Computed values

HSE06 + spin-orbit coupling gives GaSb/In₀.₁₈₇₅Al₀.₂₅Ga₀.₅₆₂₅Sb, strained to GaSb (001) a CBO (In₀.₁₈₇₅Al₀.₂₅Ga₀.₅₆₂₅Sb relative to GaSb) of 0.175 eV, a VBO (GaSb relative to In₀.₁₈₇₅Al₀.₂₅Ga₀.₅₆₂₅Sb) of 0.0417 eV, a calculated bandgap of GaSb of 0.589 eV and a calculated bandgap of In₀.₁₈₇₅Al₀.₂₅Ga₀.₅₆₂₅Sb of 0.806 eV. HSE06 + spin-orbit coupling gives AlAs0.75Sb0.25/AlAs on AlAs0.875Sb0.125(110) a CBO (AlAs relative to AlAs₀.₇₅Sb₀.₂₅) of 0.0387 eV, a VBO (AlAs₀.₇₅Sb₀.₂₅ relative to AlAs) of 0.416 eV, a calculated bandgap of AlAs₀.₇₅Sb₀.₂₅ of 1.49 eV and a calculated bandgap of AlAs of 1.95 eV. a dielectric-dependent hybrid + spin-orbit coupling gives SrZrₓSn₁₋ₓO₃ (x = 0.5)/KTaO₃, strained to SrZr₀.₅Sn₀.₅O₃ (001) (remark: this method failed a lab check: barrier for electrons) a CBO (KTaO₃ relative to SrZr₀.₅Sn₀.₅O₃) of -2.45 eV. HSE06 + spin-orbit coupling gives InₓGa₁₋ₓAs (x = 0.5625)/In₀.₅₆₂₅Al₀.₂₅Ga₀.₁₈₇₅As, strained to InAs (001) a CBO (In₀.₅₆₂₅Al₀.₂₅Ga₀.₁₈₇₅As relative to In₀.₅₆₂₅Ga₀.₄₃₇₅As) of 0.250 eV, a VBO (In₀.₅₆₂₅Ga₀.₄₃₇₅As relative to In₀.₅₆₂₅Al₀.₂₅Ga₀.₁₈₇₅As) of 0.151 eV, a calculated bandgap of In₀.₅₆₂₅Ga₀.₄₃₇₅As of 0.208 eV and a calculated bandgap of In₀.₅₆₂₅Al₀.₂₅Ga₀.₁₈₇₅As of 0.609 eV. HSE06 + spin-orbit coupling gives AlSb/AlAs₁₋ₓSbₓ (x = 0.9375), strained to GaSb (001) a CBO (AlAs₀.₀₆₂₅Sb₀.₉₃₇₅ relative to AlSb) of 0.00246 eV, a VBO (AlSb relative to AlAs₀.₀₆₂₅Sb₀.₉₃₇₅) of 0.0430 eV, a calculated bandgap of AlSb of 1.46 eV and a calculated bandgap of AlAs₀.₀₆₂₅Sb₀.₉₃₇₅ of 1.50 eV. HSE06 + spin-orbit coupling predicts that GaAs/Al₀.₂₅Ga₀.₇₅As₀.₆₂₅Sb₀.₃₇₅, strained to GaAs (001) has a CBO (Al₀.₂₅Ga₀.₇₅As₀.₆₂₅Sb₀.₃₇₅ relative to GaAs) of 0.305 eV, a VBO (GaAs relative to Al₀.₂₅Ga₀.₇₅As₀.₆₂₅Sb₀.₃₇₅) of -0.429 eV, a calculated bandgap of GaAs of 1.30 eV and a calculated bandgap of Al₀.₂₅Ga₀.₇₅As₀.₆₂₅Sb₀.₃₇₅ of 1.18 eV. HSE06 + spin-orbit coupling gives Zn₀.₂₅Mg₀.₇₅S₀.₅₆₂₅Se₀.₄₃₇₅/Ge, strained to GaAs (110) (remark: this method failed a lab check: barrier for electrons) a CBO (Ge relative to Zn₀.₂₅Mg₀.₇₅S₀.₅₆₂₅Se₀.₄₃₇₅) of -0.273 eV. HSE06 + spin-orbit coupling gives In0.3125Al0.6875P/Al0.375Ga0.625As on GaAs(001) a CBO (Al₀.₃₇₅Ga₀.₆₂₅As relative to In₀.₃₁₂₅Al₀.₆₈₇₅P) of 0.312 eV, a VBO (In₀.₃₁₂₅Al₀.₆₈₇₅P relative to Al₀.₃₇₅Ga₀.₆₂₅As) of -0.586 eV, a calculated bandgap of In₀.₃₁₂₅Al₀.₆₈₇₅P of 2.09 eV and a calculated bandgap of Al₀.₃₇₅Ga₀.₆₂₅As of 1.81 eV.